At the transition-state theory on optB88-vdW//r2SCAN+rVV10 level, the reaction O-H* + HfCl4 → O-HfCl3* + HCl at a full inhibitor layer of butylphosphonic acid (bound by BuPO3H2 + OH* → PC4H10O3* + H2O; 1.4 per nm²), less one molecule per cell, on a-WO₃ with 4.1 OH/nm² (W native oxide model) (at a gas pressure of 10 Pa, in a 1.46 nm² simulation cell) (remark: not checked against measurements; one patch of a glass that a learned potential made; with estimated vibrations) shows a log10 of the net rate per site in s⁻¹, ignoring competing reactions (150 °C) of 4.2, a log10 of the net rate per site in s⁻¹, ignoring competing reactions (250 °C) of 4.1 and a log10 of the net rate per site in s⁻¹, ignoring competing reactions (350 °C) of 4.0. At the transition-state theory on HSE06-D3(BJ)//r2SCAN+rVV10 level, the reaction O-H* + WCl5 → O-WCl4* + HCl at a full inhibitor layer of bis(dimethylamino)dimethylsilane (bound by SiMe2(NMe2)2 + H* → SiC4H12N* + C2H7N; 1.8 per nm²) on amorphous Al2O3 with 7.2 OH per nm² (1.11 nm² cell, gas at 10 Pa) (remark: not checked against measurements; from a constrained structure, not a true saddle; one patch of a glass that a learned potential made; the slab has a lower form; the top may be a constrained point on the way into the layer; with estimated vibrations) shows a log10 of the net rate per site in s⁻¹, ignoring competing reactions (400 °C) of 2.1 and a log10 of the net rate per site in s⁻¹, ignoring competing reactions (550 °C) of 1.7. According to transition-state theory on optB88-vdW//r2SCAN+rVV10, the reaction AlH3(NMe3) → AlH3* + NMe3 (AlH3(NMe3) = trihydrido(trimethylamine)aluminium) on amorphous SiO2 with 4.1 OH per nm² (1.45 nm² cell, gas at 10 Pa) (remark: r2SCAN+rVV10 missed its lab check on sticking probabilities; one patch of a glass that a learned potential made; the saddle may be that of another motion; the slab has a lower form) has a log10 of the net rate per site in s⁻¹, ignoring competing reactions (150 °C) of -0.1, a log10 of the net rate per site in s⁻¹, ignoring competing reactions (250 °C) of 2.5, a log10 of the net rate per site in s⁻¹, ignoring competing reactions (350 °C) of 2.7 and a log10 of the net rate per site in s⁻¹, ignoring competing reactions (450 °C) of 2.8. At the transition-state theory on rev-vdW-DF2//r2SCAN+rVV10 level, the reaction Ta(NMe2)5 → C10H29N5Ta* + H* (by C-H scission; Ta(NMe2)5 = pentakis(dimethylamido)tantalum) on disordered RuO₂ on Ru(0001) with an OH density of 3.8 nm⁻² (ruthenium native-oxide model) (at a gas pressure of 10 Pa, in a 1.57 nm² simulation cell) (remark: this method missed its lab check on sticking probabilities; its electronic state is in doubt; one patch of a glass that a learned potential made; other bonds change too; the product can fall back, so it assumes a further step that takes 1 s; with estimated vibrations) shows a log10 of the net rate per site in s⁻¹, ignoring competing reactions (150 °C) of -10.3, a log10 of the net rate per site in s⁻¹, ignoring competing reactions (250 °C) of -8.4, a log10 of the net rate per site in s⁻¹, ignoring competing reactions (350 °C) of -9.1 and a log10 of the net rate per site in s⁻¹, ignoring competing reactions (450 °C) of -10.2. At the transition-state theory on rev-vdW-DF2//r2SCAN+rVV10 level, the reaction Al(iBu)3 → Al(iBu)2* + iBu* (Al(iBu)3 = triisobutylaluminium) on Cu(111) (clean surface) (at a gas pressure of 10 Pa, in a 1.48 nm² simulation cell) (remark: this method missed its lab check on sticking probabilities; the product can fall back, so it assumes a further step that takes 1 s) shows a log10 of the net rate per site in s⁻¹, ignoring competing reactions (150 °C) of 0.5, a log10 of the net rate per site in s⁻¹, ignoring competing reactions (250 °C) of -0.6, a log10 of the net rate per site in s⁻¹, ignoring competing reactions (350 °C) of -2.7 and a log10 of the net rate per site in s⁻¹, ignoring competing reactions (450 °C) of -4.2. According to transition-state theory on optB88-vdW//r2SCAN+rVV10, the reaction O-H* + MoO2Cl2 → O-MoO2Cl* + HCl at a full inhibitor layer of butanethiol (bound by BuSH + OH* → C4H9S* + H2O; 5.7 per nm²), less one molecule per cell, on wurtzite CoO(0001) with 5.7 bridging OH per nm² (a model of native cobalt oxide) (at a gas pressure of 10 Pa, in a 1.40 nm² simulation cell) (remark: not checked against measurements; from a constrained structure, not a true saddle; its electronic state is in doubt; the top may be a constrained point on the way into the layer; this method nearly closes the oxide's gap; with estimated vibrations) has a log10 of the net rate per site in s⁻¹, ignoring competing reactions (250 °C) of 3.0, a log10 of the net rate per site in s⁻¹, ignoring competing reactions (400 °C) of 2.2 and a log10 of the net rate per site in s⁻¹, ignoring competing reactions (550 °C) of 1.8. According to transition-state theory on optB88-vdW//r2SCAN+rVV10, the reaction Mo(CO)6 → Mo(CO)5* + CO on rutile SnO₂(110) bearing 4.7 on-top (terminal) OH and 4.7 bridging OH per square nanometre (at a gas pressure of 10 Pa, in a 1.29 nm² simulation cell) (remark: r2SCAN+rVV10 missed its lab check on sticking probabilities; sensitive to the slab's thickness) has a log10 of the net rate per site in s⁻¹, ignoring competing reactions (150 °C) of -8.2, a log10 of the net rate per site in s⁻¹, ignoring competing reactions (250 °C) of -6.6, a log10 of the net rate per site in s⁻¹, ignoring competing reactions (350 °C) of -5.5 and a log10 of the net rate per site in s⁻¹, ignoring competing reactions (450 °C) of -4.6. According to transition-state theory on optB88-vdW//r2SCAN+rVV10, the reaction MoO2Cl2 → MoO2Cl* + Cl* at a full inhibitor layer of CF3C2H4SH (bound by CF3C2H4SH → C3H4SF3* + ½ H2; 5.9 per nm²), less one molecule per cell, on Mo(110) (clean surface) (at a gas pressure of 10 Pa, in a 1.54 nm² simulation cell) (remark: not checked against measurements; from a constrained structure, not a true saddle; the rate leaves out the wait in a deeper state, so may be far too fast; the reference layer relaxed to a lower form; the top may be a constrained point on the way into the layer; the top of the way in, as none of the reaction's own was located; with estimated vibrations) has a log10 of the net rate per site in s⁻¹, ignoring competing reactions (250 °C) of -2.9, a log10 of the net rate per site in s⁻¹, ignoring competing reactions (400 °C) of -2.4 and a log10 of the net rate per site in s⁻¹, ignoring competing reactions (550 °C) of -2.0. At the transition-state theory on r2SCAN+rVV10 level, the reaction [C4H9S]* + MoCl5 → Cl* + [C4H9S]MoCl4 at a full inhibitor layer of butanethiol (bound by BuSH → C4H9S* + ½ H2; 5.4 per nm²) on Pt(111) (clean surface) (at a gas pressure of 10 Pa, in a 1.67 nm² simulation cell) (remark: not checked against measurements; a lower path may exist; each molecule is taken to wait as the bound ion; from a constrained structure, not a true saddle; the adsorbed precursor is ionized, so this holds only at about one per cell; the separated products may be too high; the top may be a constrained point on the way into the layer; with estimated vibrations) shows a log10 of the net rate per site in s⁻¹, ignoring competing reactions (250 °C) of -7.3, a log10 of the net rate per site in s⁻¹, ignoring competing reactions (400 °C) of -5.8 and a log10 of the net rate per site in s⁻¹, ignoring competing reactions (550 °C) of -4.9. According to transition-state theory on rev-vdW-DF2//r2SCAN+rVV10, the reaction C5H9O2* → C4H9* + CO2 at a full inhibitor layer of pivalic acid (bound by tBuCOOH → C5H9O2* + ½ H2; 3.9 per nm²) on bare (100) face of TiN (1.78 nm² supercell) (remark: r2SCAN+rVV10 missed its lab check on layers' densities and losses; faster ways of decomposing weren't searched; from a constrained structure, not a true saddle; its electronic state is in doubt; the loss may only thin the layer; the path was followed in a higher electronic state; the saddle may be that of another motion; with estimated vibrations) has a log10 of the net rate per site in s⁻¹, ignoring competing reactions (150 °C) of -23.9, a log10 of the net rate per site in s⁻¹, ignoring competing reactions (250 °C) of -16.8, a log10 of the net rate per site in s⁻¹, ignoring competing reactions (350 °C) of -12.0 and a log10 of the net rate per site in s⁻¹, ignoring competing reactions (450 °C) of -8.5. According to transition-state theory on optB88-vdW//r2SCAN+rVV10, the reaction O-H* + GaCl3 → O-GaCl2* + HCl at a full inhibitor layer of aniline (bound by aniline + OH* → C6H6N* + H2O; 4.2 per nm²), less one molecule per cell, on amorphous HfO₂ surface with an OH density of 6.7 nm⁻² (at a gas pressure of 10 Pa, in a 1.19 nm² simulation cell) (remark: not checked against measurements; one patch of a glass that a learned potential made; with estimated vibrations) has a log10 of the net rate per site in s⁻¹, ignoring competing reactions (150 °C) of 4.2, a log10 of the net rate per site in s⁻¹, ignoring competing reactions (250 °C) of 4.0 and a log10 of the net rate per site in s⁻¹, ignoring competing reactions (350 °C) of 3.6. According to transition-state theory on HSE06-D3(BJ)//r2SCAN+rVV10, the reaction O-H* + Ru(EtCp)2 → O-Ru(EtCp)* + EtCpH (Ru(EtCp)2 = bis(ethylcyclopentadienyl)ruthenium) on hydroxylated hexagonal La2O3(0001), with 10.0 OH per nm² (1.20 nm² cell, gas at 10 Pa) (remark: r2SCAN+rVV10 missed its lab check on sticking probabilities; the slab has a lower form; the surface has many forms, and lower ones may exist) has a log10 of the net rate per site in s⁻¹, ignoring competing reactions (150 °C) of -17.1, a log10 of the net rate per site in s⁻¹, ignoring competing reactions (250 °C) of -13.9, a log10 of the net rate per site in s⁻¹, ignoring competing reactions (350 °C) of -11.9 and a log10 of the net rate per site in s⁻¹, ignoring competing reactions (450 °C) of -10.4. At the transition-state theory on ωB97M-V//r2SCAN+rVV10 level, the reaction N-H* + Ru(PhEt)(Et-chd) → N-Ru(Et-chd)(PhEt·H)* (Ru(PhEt)(Et-chd) = (1-ethyl-1,4-cyclohexadiene)(ethylbenzene)ruthenium) on amorphous Si₂N₂O slab bearing NH₂ (1.7 nm⁻²), OH (3.4 nm⁻²) and NH (3.4 nm⁻²) (at a gas pressure of 10 Pa, in a 1.18 nm² simulation cell) (remark: r2SCAN+rVV10 missed its lab check on sticking probabilities; a lower path may exist; crowded by its periodic images; its edge-sharing tetrahedra may be unusually reactive; one patch of a glass that a learned potential made; the product can fall back, so it assumes a further step that takes 1 s; the slab has a lower form; with estimated vibrations) shows a log10 of the net rate per site in s⁻¹, ignoring competing reactions (150 °C) of -22.3, a log10 of the net rate per site in s⁻¹, ignoring competing reactions (250 °C) of -21.1, a log10 of the net rate per site in s⁻¹, ignoring competing reactions (350 °C) of -20.4 and a log10 of the net rate per site in s⁻¹, ignoring competing reactions (450 °C) of -19.8. According to transition-state theory on r2SCAN+rVV10, the reaction Ru(EtCp)2 → C14H17Ru* + H* (by C-H scission; Ru(EtCp)2 = bis(ethylcyclopentadienyl)ruthenium) at a full inhibitor layer of phenylphosphonic acid (bound by PhPO3H2 → PC6H6O3* + ½ H2; 1.9 per nm²) on Ru(0001) (clean surface) (at a gas pressure of 10 Pa, in a 1.57 nm² simulation cell) (remark: not checked against measurements; assumes that the H is carried off; with estimated vibrations) has a log10 of the net rate per site in s⁻¹, ignoring competing reactions (150 °C) of -9.1, a log10 of the net rate per site in s⁻¹, ignoring competing reactions (250 °C) of -7.6 and a log10 of the net rate per site in s⁻¹, ignoring competing reactions (350 °C) of -6.6. According to transition-state theory on rev-vdW-DF2//r2SCAN+rVV10, the reaction C4H12NOSi* + H* → C4H13NOSi at a full inhibitor layer of bis(dimethylamino)dimethylsilane (bound by SiMe2(NMe2)2 + H* → SiC4H12N* + C2H7N; 2.0 per nm²) on Mo native oxide, modeled as a-MoO₃ with 4.1 OH/nm² (1.46 nm² supercell) (remark: r2SCAN+rVV10 missed its lab check on layers' densities and losses; one patch of a glass that a learned potential made) has a log10 of the net rate per site in s⁻¹, ignoring competing reactions (150 °C) of -4.6, a log10 of the net rate per site in s⁻¹, ignoring competing reactions (250 °C) of -1.2, a log10 of the net rate per site in s⁻¹, ignoring competing reactions (350 °C) of 1.2 and a log10 of the net rate per site in s⁻¹, ignoring competing reactions (450 °C) of 2.8. According to transition-state theory on optB88-vdW//r2SCAN+rVV10, the reaction O-[C3H9Si]* + HfCl4 → O-HfCl3* + [C3H9Si]Cl at a full inhibitor layer of (dimethylamino)trimethylsilane (bound by SiMe3(NMe2) + H* → SiC3H9* + C2H7N; 3.3 per nm²), less one molecule per cell, on Si0.5Ge0.5(100), with OH on each dimer's Si and H on its Ge, on alternate sides of the row (1.22 nm² cell, gas at 10 Pa) (remark: not checked against measurements; one random arrangement of the alloy; with estimated vibrations) has a log10 of the net rate per site in s⁻¹, ignoring competing reactions (150 °C) of -14.2, a log10 of the net rate per site in s⁻¹, ignoring competing reactions (250 °C) of -11.5 and a log10 of the net rate per site in s⁻¹, ignoring competing reactions (350 °C) of -9.8.